First-principles data

Crystal, Symmetry, Case, Theory, Remark, Result
Zr3Fe, Cmcm, "(100) surface, 8.1 Å film", HSEsol, "doubtful: the run may have ended in a false, metastable or unconverged electronic or spin state", DOS near EF (about ±0.2 eV) 0.706 states/eV per atom; spin polarization near the Fermi level -1.92 %
NbMoO4, I-4m2, "(100) surface plane, 4.0 Å thick film", PBEsol, -, DOS near EF (about ±0.2 eV) 0.543 states/eV per atom
TaNb9, P4/mmm, "(101) surface, 6.4 Å film", HSE06, -, DOS near EF (about ±0.2 eV) 0.873 states/eV per atom
NpSi, Cmcm, "(001) surface plane, 17.0 Å thick film", PBEsol, -, DOS near EF (about ±0.2 eV) 2.076 states/eV per atom
AgCu7, P4/mmm, "(110) surface plane, 9.2 Å thick film", LDA, -, DOS near EF (about ±0.2 eV) 0.265 states/eV per atom
Mo3CoNi2Si3, Imm2, "(100) surface plane, 7.4 Å thick film", r2SCAN+rVV10, -, DOS near EF (about ±0.2 eV) 0.704 states/eV per atom
Mg2InN, R-3m, -, PBEsol, -, DOS near EF (about ±0.2 eV) 0.282 states/eV per atom
MgZr2In, I4/mmm, -, r2SCAN-L, -, DOS near EF (about ±0.2 eV) 0.909 states/eV per atom; mean Fermi velocity ⟨vF⟩ 3.639 10⁵ m/s
Pd2Ni, I4/mmm, "(001) surface plane, 5.4 Å thick film", WC, -, DOS near EF (about ±0.2 eV) 1.447 states/eV per atom; spin polarization near the Fermi level -65.07 %; largest single-site spin moment (m_max) 0.913 μ_B
CoCu, P4/nmm, "(100) surface, 7.1 Å film", PBEsol, -, DOS near EF (about ±0.2 eV) 0.879 states/eV per atom; spin polarization near the Fermi level -66.30 %; largest single-site spin moment (m_max) 1.747 μ_B
MnFe2Ni2, P4/mmm, "(110) surface, 5.2 Å film", r²SCAN, -, DOS near EF (about ±0.2 eV) 0.738 states/eV per atom; spin polarization near the Fermi level -54.82 %; largest single-site spin moment (m_max) 4.180 μ_B
YFeGe2, R-3m, "(11-20) surface plane, 8.0 Å thick film", r²SCAN, not the ground state, DOS near EF (about ±0.2 eV) 0.438 states/eV per atom; spin polarization near the Fermi level -35.80 %; largest single-site spin moment (m_max) 2.824 μ_B
Ru3Ni, P-6m2, "(11-20) surface, 4.0 Å film", PBEsol, -, DOS near EF (about ±0.2 eV) 1.590 states/eV per atom
Pt3Ag2, I4/mmm, "(101) surface plane, 8.3 Å thick film", LDA, -, DOS near EF (about ±0.2 eV) 0.926 states/eV per atom
Pd2Si, P4/nmm, -, r²SCAN, -, DOS near EF (about ±0.2 eV) 0.127 states/eV per atom
Ti3WRu4, R-3m, -, HSE06, -, DOS near EF (about ±0.2 eV) 0.561 states/eV per atom
D019 Fe3Ga, P63/mmc, "(10-10) surface, 4.4 Å film", HSEsol, -, DOS near EF (about ±0.2 eV) 0.433 states/eV per atom; spin polarization near the Fermi level -7.21 %; largest single-site spin moment (m_max) 2.936 μ_B
Ca3InO, P63/mmc, -, LDA, -, DOS near EF (about ±0.2 eV) 0.767 states/eV per atom
Y4Ir2Pd, R-3m, -, rVV10, -, DOS near EF (about ±0.2 eV) 0.510 states/eV per atom
Sc2RhZn, P4/mmm, "(110) surface plane, 4.6 Å thick film", PBEsol, -, DOS near EF (about ±0.2 eV) 0.808 states/eV per atom
CSi7, C2/m, -, r²SCAN, -, DOS near EF (about ±0.2 eV) 0.365 states/eV per atom
Y2Al3Si2, C2/m, "(100) surface, 5.0 Å film", HSE06, doubtful, DOS near EF (about ±0.2 eV) 0.353 states/eV per atom
Mg3AuZn2, P4/mmm, "(110) surface plane, 9.3 Å thick film", WC, doubtful, DOS near EF (about ±0.2 eV) 0.353 states/eV per atom
Ti3RhZn2, P4mm, "(110) surface, 4.4 Å film", PBEsol, -, DOS near EF (about ±0.2 eV) 1.226 states/eV per atom